First-principles data

TaLi₇O₆ [No. 146], +0.75% uniaxial strain along [1-100]
functional: GGA-PBE
mh* (harmonic average over directions): 1.157 m0

Cd₂PbS₃ [No. 9]
functional: GGA-PBEsol
mh* (harmonic average over directions): 1.015 m0

Sn₄S₂TeSe [No. 6], +1.2% biaxial strain in the (001) plane
functional: optB88-vdW
mh* (harmonic average over directions): 1.164 m0

wurtzite MgS [P63mc]
functional: rSCAN
mh* (harmonic average over directions): 0.703 m0

Al₂GaIn₂P₅ [No. 160]
functional: GGA-PBEsol
mh* (harmonic average over directions): 0.255 m0
polycrystalline shear modulus in the Voigt-Reuss-Hill approximation: 39.95 GPa
modulus of elasticity (Hill average): 102.2 GPa
c11: 137.3 GPa
c12: 50.01 GPa

InGa3Se4 [Cm], -1.6% biaxial strain in the (100) plane
functional: optB88-vdW
mh* (harmonic average over directions): 0.252 m0

Rb₂O₆BrCl [No. 8], on the lattice of Cs2O6BrCl
functional: GGA-PBE
remark: doubtful
mh* (harmonic average over directions): 5.744 m0

HfSi₄C₅ [No. 160]
functional: GGA-PBEsol
mh* (harmonic average over directions): 0.717 m0

Al₅GaInAs₇ [No. 8]
functional: GGA-PBE
mh* (harmonic average over directions): 0.184 m0

SnZrPb₂O₆ [No. 99]
functional: GGA-PBE
mh* (harmonic average over directions): 0.677 m0

ReSrH₉ [No. 194]
functional: GGA-PBE
mh* (harmonic average over directions): 0.641 m0
polycrystalline shear modulus in the Voigt-Reuss-Hill approximation: 18.77 GPa
modulus of elasticity (Hill average): 48.10 GPa
c11: 59.07 GPa
c12: 20.31 GPa

Mo₃WS₆Se₂ [No. 8], at 6 GPa
functional: r2SCAN+D3(BJ)
mh* (harmonic average over directions): 0.607 m0

ordered Zr₀.₂₅Ti₀.₇₅O₂ [No. 71], -1% biaxial strain in the (001) plane
functional: GGA-PBEsol
mh* (harmonic average over directions): 2.407 m0
ΔE vs. the undeformed cell: 4.626 meV per atom
half-trace of the in-plane stress tensor (compression negative): -6.484 GPa

ordered Mg₀.₄Zn₀.₆O [No. 160]
functional: r2SCAN meta-GGA
mh* (harmonic average over directions): 0.928 m0

BiSb₃S₆, ultrathin sheet
functional: DFT-LDA
mh* (harmonic average over directions): 4.276 m0

14H-SiC, +3% biaxial strain in the (0001) plane, other dimensions held
functional: GFN1-xTB (tight binding)
mh* (harmonic average over directions): 0.757 m0
observed: unstrained SiC (alpha, wurtzite, P63mc): hole mass = 1 m_e (300 K)